Relaxed structures from a DFT study of the aqueous equilibrium [Ba(H2PO4)(H2O)7]⁺ ⇌ [Ba(HPO4)(H2O)7] + H⁺; ligand, in any protonation state: phosphate

They can include metastable forms and fragments. Learned potentials proposed many of the starting structures.

A dissolved species with 12 outer waters (1 Ba, 41 H, 24 O and 1 P atoms, singlet), relaxed in B3LYP-D4 in a continuum of water:
67
pbc="F F F"
Ba -0.41 -0.068 0.266
O -0.31 -2.561 -0.845
P 0.49 -3.738 -0.278
O 0.112 -5.058 -1.165
O 0.056 -4.117 1.13
O 1.995 -3.506 -0.421
O -0.588 1.129 -2.377
O 0.718 0.678 2.82
O -1.2 -1.976 2.183
O -2.368 1.471 1.679
O -3.041 -0.372 -0.907
O -1.415 3.939 0.854
O 0.791 2.519 0.064
O 2.321 -0.889 0.152
H 0.34 -4.949 -2.103
H -1.194 1.886 -2.387
H -0.889 0.547 -3.123
H 0.007 0.966 3.439
H 1.275 1.482 2.724
H -0.774 -2.822 1.877
H -0.915 -1.862 3.102
H -3.291 1.15 1.556
H -2.319 2.392 1.346
H -3.234 0.469 -1.352
H -3.165 -1.05 -1.622
H -0.629 3.54 0.406
H -1.734 4.645 0.272
H 1.377 2.787 0.807
H 1.304 2.623 -0.765
H 2.863 -0.484 -0.563
H 2.28 -1.857 -0.074
O -1.346 -0.61 -4.305
H -0.65 -1.312 -4.131
H -1.286 -0.385 -5.245
O 1.839 -3.804 3.2
H 2.163 -2.881 3.098
H 1.224 -3.934 2.44
O -0.326 4.311 3.351
H -0.424 5.202 3.719
H -0.781 4.325 2.474
O -3.283 -2.078 -3.003
H -2.699 -1.566 -3.611
H -4.163 -2.051 -3.408
O 3.618 0.133 -2.064
H 3.064 0.922 -2.289
H 4.533 0.451 -2.021
O 1.971 3.131 2.457
H 1.272 3.694 2.873
H 2.826 3.478 2.749
O 2.769 -1.172 2.868
H 2.803 -1.083 1.888
H 2.019 -0.578 3.09
O 2.946 -2.521 -2.82
H 3.21 -1.602 -2.606
H 2.643 -2.904 -1.958
O -1.39 1.821 4.229
H -1.881 1.665 3.388
H -1.045 2.732 4.114
O 0.258 -2.527 -3.502
H 1.239 -2.461 -3.434
H -0.027 -2.515 -2.55
O 1.897 2.205 -2.478
H 2.019 2.858 -3.183
H 0.999 1.81 -2.618
O -4.701 0.064 1.239
H -5.514 0.497 0.937
H -4.243 -0.228 0.415

A dissolved species (1 Ba, 18 H, 12 O and 1 P atoms, charge +1, singlet), relaxed in B3LYP-D4 in a continuum of water:
32
pbc="F F F"
Ba -0.66 0.119 0.253
O 1.654 -1.465 -0.098
P 2.905 -1.101 -0.85
O 2.334 -0.487 -2.256
O 3.607 0.144 -0.132
O 3.947 -2.124 -1.135
O 0.686 1.807 -1.651
O -2.291 0.232 2.549
O -0.522 -0.978 -2.409
O -1.417 2.819 0.636
O -1.809 -2.462 0.329
O -3.214 0.459 -0.888
O 1.711 1.521 1.24
O 0.769 -1.172 2.446
H 3.01 -0.383 -2.947
H 2.96 0.718 0.362
H 1.339 1.211 -2.065
H 0.168 2.16 -2.39
H -3.258 0.298 2.504
H -2.118 -0.326 3.324
H 0.437 -0.974 -2.592
H -0.793 -1.902 -2.522
H -2.158 3.103 1.194
H -1.377 3.476 -0.076
H -1.289 -3.253 0.118
H -2.39 -2.735 1.055
H -3.851 1.134 -0.608
H -3.755 -0.267 -1.233
H 1.886 1.414 2.189
H 1.743 2.479 1.085
H 0.415 -1.971 2.864
H 1.333 -1.492 1.707

A dissolved species (1 Ba, 16 H, 11 O and 1 P atoms, charge +1, singlet), relaxed in B3LYP-D4 in a continuum of water:
29
pbc="F F F"
Ba 0.367 -0.404 0.061
O -1.326 1.675 1.213
P -2.751 1.298 0.513
O -2.53 -0.149 0.154
O -2.774 2.198 -0.811
O -3.905 1.7 1.361
O -0.51 1.409 -2.071
O 1.628 0.128 2.509
O -1.331 -1.992 1.753
O 2.522 -0.573 -1.709
O 1.552 2.181 -0.32
O -0.727 -2.118 -1.867
O 1.817 -2.725 0.629
H -1.224 2.603 1.483
H -2.055 -1.422 1.409
H -2.003 1.991 -1.404
H -0.51 1.23 -3.024
H 0.227 2.028 -1.908
H 1.834 -0.56 3.16
H 1.431 0.918 3.034
H -1.372 -1.912 2.717
H 2.872 -1.405 -2.064
H 2.693 0.084 -2.402
H 2.497 2.298 -0.505
H 1.316 2.923 0.258
H -1.69 -2.209 -1.933
H -0.379 -2.997 -2.086
H 1.551 -3.378 1.294
H 2.779 -2.82 0.556

A dissolved species (1 Ba, 14 H, 10 O and 1 P atoms, charge +1, singlet), relaxed in B3LYP-D4 in a continuum of water:
26
pbc="F F F"
Ba 0.541 0.301 0.014
O -2.831 -1.814 1.313
P -2.882 -0.736 0.106
O -2.273 0.512 0.672
O -1.725 -1.248 -0.918
O -4.215 -0.741 -0.549
O 1.017 1.93 2.21
O 2.675 1.951 -0.654
O 0.915 -0.086 -2.71
O -0.075 -1.535 2.044
O -1.082 2.472 -0.86
O 2.647 -1.505 0.21
H -3.318 -2.637 1.137
H -1.856 2.016 -0.468
H -1.937 -2.036 -1.446
H 0.567 1.837 3.065
H 1.237 2.873 2.145
H 3.101 2.038 -1.521
H 3.253 2.429 -0.04
H 1.748 -0.02 -3.202
H 0.318 -0.583 -3.29
H -0.996 -1.858 1.993
H 0.462 -2.313 2.259
H -1.328 2.665 -1.777
H 3.444 -1.521 -0.341
H 2.594 -2.39 0.604

A dissolved species (1 Ba, 18 H, 12 O and 1 P atoms, charge +1, singlet), relaxed in B3LYP-D4 in a continuum of water:
32
pbc="F F F"
Ba -0.294 -0.554 -0.55
O 0.598 0.851 1.87
P 0.835 2.443 1.755
O 1.154 2.935 3.25
O 2.068 2.711 0.951
O -0.49 2.98 1.29
O -2.343 0.905 0.885
O 2.069 -1.261 1.105
O -1.136 -2.126 1.633
O 0.184 -3.231 -1.231
O -0.825 2.164 -1.368
O -2.759 -1.275 -1.673
O 2.153 0.843 -1.078
O 0.1 -0.642 -3.321
H 1.396 0.274 1.897
H 0.391 2.893 3.852
H 2.23 1.567 -0.41
H -1.835 1.689 1.193
H -2.689 0.496 1.693
H 2.95 -1.153 0.714
H 2.136 -2.044 1.672
H -1.071 -3.093 1.661
H -0.971 -1.84 2.546
H 0.489 -3.508 -2.109
H 0.491 -3.926 -0.628
H -0.195 2.563 -1.986
H -0.714 2.667 -0.531
H -2.947 -2.139 -2.071
H -3.602 -0.991 -1.287
H 2.228 1.286 -1.936
H 0.931 -0.518 -3.805
H -0.531 -0.964 -3.983

A dissolved species (1 Ba, 18 H, 12 O and 1 P atoms, charge +1, singlet), relaxed in B3LYP-D4 in a continuum of water:
32
pbc="F F F"
Ba -0.657 0.116 0.278
O 1.665 -1.452 -0.096
P 2.897 -1.084 -0.877
O 2.293 -0.486 -2.275
O 3.604 0.172 -0.182
O 3.94 -2.102 -1.175
O 0.638 1.801 -1.657
O -2.344 0.21 2.534
O -0.557 -1.005 -2.381
O -1.407 2.789 0.801
O -1.756 -2.488 0.396
O -3.154 0.481 -0.978
O 1.725 1.543 1.207
O 0.809 -1.152 2.459
H 2.952 -0.384 -2.982
H 2.963 0.745 0.32
H 1.29 1.208 -2.079
H 0.102 2.14 -2.39
H -3.226 0.614 2.51
H -2.436 -0.546 3.136
H 0.4 -0.986 -2.579
H -0.812 -1.935 -2.471
H -2.236 3.073 1.215
H -1.163 3.517 0.208
H -1.192 -3.267 0.275
H -2.38 -2.741 1.094
H -3.921 0.884 -0.541
H -3.529 -0.191 -1.568
H 1.916 1.451 2.155
H 1.737 2.499 1.039
H 0.473 -1.953 2.888
H 1.367 -1.47 1.715

A dissolved species (1 Ba, 18 H, 12 O and 1 P atoms, charge +1, singlet), relaxed in B3LYP-D4 in a continuum of water:
32
pbc="F F F"
Ba -0.664 0.122 0.254
O 1.646 -1.471 -0.092
P 2.895 -1.114 -0.85
O 2.322 -0.508 -2.257
O 3.602 0.133 -0.14
O 3.934 -2.142 -1.131
O 0.681 1.801 -1.659
O -2.334 0.231 2.52
O -0.534 -0.982 -2.407
O -1.422 2.808 0.652
O -1.791 -2.471 0.324
O -3.214 0.462 -0.899
O 1.716 1.525 1.225
O 0.769 -1.16 2.453
H 2.996 -0.408 -2.95
H 2.958 0.712 0.351
H 1.333 1.203 -2.073
H 0.158 2.147 -2.398
H -3.297 0.33 2.46
H -2.191 -0.325 3.302
H 0.425 -0.98 -2.588
H -0.806 -1.906 -2.513
H -2.167 3.143 1.173
H -1.165 3.544 0.076
H -1.26 -3.255 0.114
H -2.375 -2.753 1.045
H -3.854 1.125 -0.597
H -3.753 -0.275 -1.226
H 1.894 1.425 2.174
H 1.746 2.481 1.062
H 0.422 -1.957 2.88
H 1.329 -1.484 1.712

A dissolved species (1 Ba, 18 H, 12 O and 1 P atoms, charge +1, singlet), relaxed in B3LYP-D4 in a continuum of water:
32
pbc="F F F"
Ba -0.272 -0.571 -0.544
O 0.611 0.86 1.864
P 0.843 2.451 1.737
O 1.153 2.956 3.23
O 2.078 2.719 0.936
O -0.482 2.979 1.261
O -2.325 0.889 0.877
O 2.065 -1.279 1.133
O -1.155 -2.175 1.598
O 0.182 -3.24 -1.274
O -0.805 2.138 -1.389
O -2.751 -1.308 -1.64
O 2.179 0.822 -1.066
O 0.162 -0.69 -3.32
H 1.41 0.285 1.903
H 0.389 2.911 3.83
H 2.251 1.558 -0.409
H -1.823 1.68 1.176
H -2.68 0.494 1.687
H 2.955 -1.204 0.755
H 2.098 -2.056 1.712
H -1.017 -3.133 1.655
H -1.073 -1.858 2.511
H 0.592 -3.502 -2.112
H 0.361 -3.973 -0.666
H -0.173 2.536 -2.007
H -0.7 2.647 -0.554
H -2.912 -2.176 -2.042
H -3.581 -1.085 -1.191
H 2.272 1.249 -1.93
H 0.712 -0.04 -3.784
H -0.561 -0.886 -3.936

A dissolved species (1 Ba, 18 H, 12 O and 1 P atoms, charge +1, singlet), relaxed in B3LYP-D4 in a continuum of water:
32
pbc="F F F"
Ba -0.296 -0.547 -0.547
O 0.606 0.871 1.863
P 0.842 2.462 1.741
O 1.168 2.96 3.233
O 2.07 2.729 0.929
O -0.486 2.997 1.28
O -2.337 0.912 0.897
O 2.059 -1.256 1.114
O -1.167 -2.149 1.6
O 0.197 -3.219 -1.244
O -0.832 2.168 -1.372
O -2.774 -1.254 -1.653
O 2.153 0.846 -1.082
O 0.098 -0.631 -3.324
H 1.404 0.293 1.892
H 0.409 2.915 3.84
H 2.231 1.577 -0.42
H -1.829 1.699 1.198
H -2.685 0.513 1.708
H 2.942 -1.17 0.723
H 2.106 -2.04 1.683
H -1.05 -3.11 1.649
H -1.089 -1.843 2.517
H 0.577 -3.481 -2.097
H 0.444 -3.928 -0.631
H -0.2 2.562 -1.992
H -0.717 2.674 -0.536
H -2.942 -2.097 -2.102
H -3.607 -1.043 -1.203
H 2.246 1.278 -1.944
H 0.961 -0.63 -3.766
H -0.504 -1.057 -3.952

A dissolved species with 12 outer waters (1 Ba, 42 H, 24 O and 1 P atoms, charge +1, singlet), relaxed in B3LYP-D4 in a continuum of water:
68
pbc="F F F"
Ba -0.804 0.485 0.426
O 1.391 -0.875 -0.427
P 2.602 -0.364 -1.165
O 2.011 0.457 -2.409
O 3.375 0.705 -0.275
O 3.612 -1.383 -1.619
O 0.042 2.572 -1.488
O -2.945 -0.084 2.31
O -0.789 -0.147 -2.55
O -1.35 2.856 1.895
O -1.948 -2.123 -0.009
O -3.335 1.304 -0.656
O 1.622 1.947 1.209
O 0.307 -0.787 2.779
H 2.696 0.822 -3.062
H 2.754 1.253 0.303
H 0.785 2.127 -1.935
H -0.671 2.625 -2.158
H -3.236 0.628 2.898
H -2.675 -0.828 2.898
H 0.165 -0.017 -2.715
H -0.96 -1.109 -2.688
H -2.286 3.117 1.73
H -0.802 3.577 1.527
H -1.661 -2.813 0.634
H -2.918 -2.02 0.094
H -3.94 0.535 -0.63
H -3.213 1.563 -1.596
H 1.756 1.82 2.181
H 1.441 2.901 1.065
H -0.415 -1.24 3.27
H 0.906 -1.51 2.497
O 0.566 4.388 0.463
H 0.394 3.935 -0.396
H 0.954 5.25 0.254
O 1.625 -2.84 1.367
H 1.517 -2.157 0.653
H 2.509 -3.217 1.164
O -1.884 -2.224 3.669
H -1.591 -2.968 3.088
H -2.056 -2.602 4.544
O 1.81 1.227 3.828
H 1.223 0.465 3.596
H 1.288 1.779 4.43
O 3.801 1.321 -4.1
H 4.546 0.7 -3.887
H 4.126 2.204 -3.866
O -2.24 2.029 -3.084
H -1.77 1.156 -3.11
H -2.533 2.214 -3.988
O -4.522 -1.057 0.295
H -4.173 -0.708 1.149
H -5.405 -1.406 0.484
O -4.014 3.166 1.241
H -4.303 4.002 0.847
H -3.874 2.551 0.48
O -1.296 -2.835 -2.547
H -1.598 -2.687 -1.615
H -2.084 -3.127 -3.03
O -0.839 -3.888 1.776
H 0.114 -3.648 1.629
H -0.904 -4.847 1.66
O 5.547 -0.618 -3.345
H 6.319 -0.322 -2.84
H 4.898 -0.938 -2.665
O 4.138 -3.383 0.234
H 3.979 -2.695 -0.458
H 4.216 -4.216 -0.255

A dissolved species with 12 outer waters (1 Ba, 42 H, 24 O and 1 P atoms, charge +1, singlet), relaxed in B3LYP-D4 in a continuum of water:
68
pbc="F F F"
Ba 0.098 0.475 -0.124
O 1.338 2.083 2.062
P 1.576 3.636 1.742
O 2.021 4.301 3.14
O 2.748 3.791 0.821
O 0.233 4.166 1.313
O -1.705 2.103 1.37
O 2.436 -0.954 0.789
O -0.522 -1.13 2.077
O 0.334 -2.252 -1.149
O -0.4 3.149 -1.151
O -2.588 -0.333 -0.73
O 2.583 1.756 -1.031
O 0.073 0.473 -2.997
H 2.171 1.592 2.36
H 1.304 4.36 3.794
H 2.773 2.478 -0.382
H -1.155 2.894 1.552
H -1.903 1.692 2.237
H 3.028 -1.126 0.029
H 2.208 -1.813 1.212
H 0.201 -1.687 2.439
H -0.979 -0.676 2.817
H 0.912 -2.183 -1.949
H 0.815 -2.82 -0.526
H 0.254 3.352 -1.848
H -0.17 3.702 -0.368
H -2.579 -1.284 -0.992
H -3.188 -0.305 0.046
H 2.345 2.219 -1.864
H 0.571 -0.306 -3.324
H -0.857 0.402 -3.31
O -2.324 0.4 3.486
H -3.071 -0.01 2.987
H -2.636 0.524 4.394
O 1.89 -1.614 -3.276
H 2.685 -1.271 -2.795
H 2.218 -2.193 -3.98
O -4.015 -0.793 1.682
H -4.976 -0.894 1.754
H -3.647 -1.706 1.655
O 3.462 0.694 2.637
H 3.196 -0.01 1.989
H 3.446 0.269 3.508
O 1.393 2.824 -3.285
H 1.674 3.118 -4.164
H 0.901 1.975 -3.406
O -0.311 -4.934 1.702
H -1.115 -4.369 1.61
H -0.183 -5.333 0.828
O -2.384 -3.065 1.442
H -1.704 -2.37 1.62
H -2.428 -3.124 0.462
O -2.838 3.367 -2.479
H -2.003 3.36 -1.96
H -2.881 2.462 -2.849
O 1.493 -3 2.348
H 2.019 -3.29 3.108
H 0.912 -3.767 2.106
O 3.798 -0.589 -1.616
H 3.515 0.342 -1.427
H 4.749 -0.554 -1.797
O -2.67 0.651 -3.283
H -3.292 0.179 -3.857
H -2.821 0.3 -2.373
O -2.238 -2.977 -1.328
H -2.525 -3.51 -2.084
H -1.26 -2.845 -1.412

A dissolved species (1 Ba, 15 H, 11 O and 1 P atoms, singlet), relaxed in B3LYP-D4 in a continuum of water:
28
pbc="F F F"
Ba 0.757 0.282 -0.378
O -1.698 -0.988 0.47
P -2.671 -0.279 1.429
O -3.955 -1.274 1.635
O -3.284 0.964 0.805
O -2.031 -0.059 2.794
O 3.291 0.738 0.684
O 0.558 -2.344 0.799
O 0.467 0.763 2.358
O 2.486 -1.08 -2.114
O -1.288 2.18 -0.489
O -1.251 -0.811 -2.135
O 1.518 2.245 -2.202
H 2.321 2.287 -2.743
H 2.932 -1.903 -1.858
H 4.14 0.74 0.216
H -1.179 3.085 -0.163
H 0.605 -3.167 0.292
H -1.68 -1.01 -1.263
H -0.449 0.454 2.623
H 2.28 -1.194 -3.055
H -3.714 -2.11 2.066
H -2.09 1.816 -0.014
H -1.175 -1.663 -2.59
H -0.401 -2.089 0.809
H 1.074 0.361 2.995
H 3.485 1.099 1.562
H 0.952 2.961 -2.531
